## B20 CoSi(001) / 7 atomic planes of N-terminated rock-salt TiN(111) / B20 CoSi(001) junction, films in order from the bottom, supercell of 5/12/5 surface cells, strained ≤ 2.4% to match, close-packed rows of each film at 7° then 7° to those of the film below
r²SCAN results
remark: an idealized interface
interfacial separation between TiN and the underlying CoSi: 1.99 Å
shortest Si-N contact at the bottom TiN-on-CoSi interface: 1.78 Å
shortest Si-Ti contact at the bottom TiN-on-CoSi interface: 2.76 Å
shortest Co-N contact at the bottom TiN-on-CoSi interface: 1.86 Å
shortest Co-Ti contact at the bottom TiN-on-CoSi interface: 2.64 Å

## RuAl (CsCl prototype), Σ5 (310)[001] symmetric tilt GB, Al on Ru site, Ru site at 0.6 Å from the GB plane, 1 antisite/0.84 nm²
r²SCAN results
remark: not checked against measurements
solute binding energy relative to a substitutional site in bulk RuAl, negative if bound: 0.19 eV

## (100) facet of HfN, Hf/N-terminated, with adsorbed NH, A = 1.03 nm²
rev-vdW-DF2 results
remark: not checked against measurements; at best metastable in rev-vdW-DF2; the program warned about an electronic state; may be far too high, as forms that rebuild the surface were set aside
adlayer formation energy per adsorbate at 5.8/nm², with gaseous NH3 and H2 as reference states: -0.17 eV

## Ru atom dissolved interstitially in amorphous Ga2O3, charge q = +3, EF − E_VBM = Eg/2, mean of the per-cell minimum-energy sites
r²SCAN+rVV10 on r²SCAN geometries results
remark: not checked against measurements; a learned potential made the glass
insertion energy relative to bulk Ru: -0.04 eV
solution energy relative to a free Ru atom: -6.71 eV